First-principles data

* monoclinic TaW$_3$S$_4$Se$_4$ (#8), Sb on the Se site (Sb$_{\mathrm{Se}}$) (site 4 of 4), 1 in 8: r²SCAN+D3(BJ) a 26.11 Å, lattice constant b 3.232 Å, cell parameter along the c axis 5.673 Å, average distance from the impurity site to the 3 nearest atoms 2.847 Å, change in average atomic volume 1.728 %